DFT results

In4Ga2Se5S (P3m1), neutral In vacancy (site 2 of 4), 36-atom cell, from the pure elements; r2SCAN+D3(BJ); formation enthalpy 2.6 eV
Pd2ZnIn (P4/mmm), neutral In-on-Pd antisite, 32-atom cell, from the pure elements; HSE06 (remark: doubtful: it includes the strain energy of another functional's geometry); formation enthalpy 1.8 eV
monoclinic Sc₃Ni₇P₄ (C2/m, No. 12), V_{Sc}⁰ (16-fold site), 28-atom supercell, referenced to the pure elements; GGA-PBEsol; formation enthalpy 4.1 eV
tetragonal CuAsO₄ (I4̄, No. 82), Hᵢ⁰, 24-atom supercell, referenced to the pure elements; LDA (remark: doubtful: it includes the strain energy of another functional's geometry); formation enthalpy -1.9 eV
tetragonal ZrPd₉Sb₂ (P4/mmm, No. 123), Oᵢ⁰, 24-atom supercell, referenced to the pure elements; r²SCAN; formation enthalpy -1.0 eV
monoclinic Ge₇Si₅ (Pm, No. 6), V_{Ge}⁰ (site 5 of 7), 24-atom supercell, Ge-rich conditions; r²SCAN; formation enthalpy 3.3 eV
VW2CN2 (P3m1), neutral C vacancy, 24-atom cell, from the pure elements; r²SCAN; formation enthalpy 2.3 eV
tetragonal CaTiIr₂Ge (I4̄m2, No. 119), V_{Ti}⁰, 25-atom supercell, referenced to the pure elements; HSE06 (remark: doubtful: it includes the strain energy of another functional's geometry); formation enthalpy 2.9 eV
tetragonal CaNi₄AsP₂ (P4/mmm, No. 123), V_{P}⁰, 32-atom supercell, referenced to the pure elements; r2SCAN+SOC (remark: doubtful: it includes the strain energy of another functional's geometry); formation enthalpy 2.7 eV
orthorhombic Sr₃GeSe₄ (Pmn2₁, No. 31), V_{Ge}⁰, 32-atom supercell, referenced to the pure elements; HSE06 (remark: doubtful: the cell, or its vacuum, may be too small for this result); formation enthalpy 1.2 eV
PdNi2Ge2Si (P4mm), neutral Pd vacancy, 24-atom cell, from the pure elements; LDA (remark: doubtful: it includes the strain energy of another functional's geometry); formation enthalpy 1.6 eV
trigonal LaAg₃Sb₂ (P3̄m1, No. 164), Sb_{Ag}⁰ (6-fold site), 36-atom supercell, referenced to the pure elements; SevenNet-l3i5 (machine-learned potential); formation enthalpy 0.9 eV
monoclinic Nb₃Mo₅CN₇ (Pm, No. 6), C_{N}⁰ (site 3 of 7), 32-atom supercell, referenced to the pure elements; r2SCAN+D3(BJ)-ATM (remark: doubtful: it includes the strain energy of another functional's geometry); formation enthalpy 1.0 eV
monoclinic Y₆Ge₂BiTe₃ (C2/m, No. 12), V_{Y}⁰ (next to 3 Ge and 3 Te), 36-atom supercell, referenced to the pure elements; PET-MAD-S 1.6 (machine-learned potential); formation enthalpy 4.2 eV
Nb3TiC2Ge2 (P3m1), neutral C interstitial, 32-atom cell, from the pure elements; r2SCAN+SOC (remark: doubtful: it includes the strain energy of another functional's geometry); formation enthalpy 1.1 eV
tetragonal ordered Ba₀.₅Ca₀.₅TaO₃ (P4/mmm, No. 123), V_{Ta}⁰, 40-atom supercell, referenced to the pure elements; GGA-PBEsol; formation enthalpy -0.1 eV
Ga8P7As (Fmm2), neutral P interstitial, 32-atom cell, from the pure elements; HSE06 (remark: doubtful: it includes the strain energy of another functional's geometry); formation enthalpy 4.2 eV
monoclinic ordered In₀.₈₇₅Ga₀.₁₂₅P₀.₈₇₅Sb₀.₁₂₅ (Cm, No. 8), V_{P}⁰ (site 4 of 7), 32-atom supercell, referenced to the pure elements; r2SCAN+rVV10 (remark: doubtful); formation enthalpy 2.4 eV
hexagonal Ta₄Rh₃ (P6/mmm, No. 191), Oᵢ⁰, 28-atom supercell, Ta-rich conditions; HSE06 (remark: doubtful: it includes the strain energy of another functional's geometry); formation enthalpy -2.6 eV
cubic Mn₂GeS₄ (Fd3̄m, No. 227), V_{S}⁰, 28-atom supercell, referenced to the pure elements; MACE-MPA-0 (machine-learned potential); formation enthalpy 1.1 eV
trigonal PtAgF₆ (P3̄1c, No. 163), V_{Ag}⁰, 48-atom supercell, referenced to the pure elements; r²SCAN; formation enthalpy 3.0 eV
orthorhombic ordered Si₀.₅Ge₀.₅ (Imm2, No. 44), V_{Si}⁰ (site 3 of 5), 32-atom supercell, Si-rich conditions; optB86b-vdW (remark: doubtful: it includes the strain energy of another functional's geometry); formation enthalpy 2.8 eV
hexagonal Au₅Cu (P6̄2m, No. 189), Oᵢ⁰, 36-atom supercell, Cu-rich conditions; r²SCAN; formation enthalpy 0.7 eV
trigonal Ti₂Ni₃Cu (P3̄m1, No. 164), Ni_{Ti}⁰, 36-atom supercell, referenced to the pure elements; PET-OMat-S (machine-learned potential) (remark: doubtful: the cells may differ in a second way, such as a distortion that only some of them made, so their differences needn't come from the stated change); formation enthalpy 0.1 eV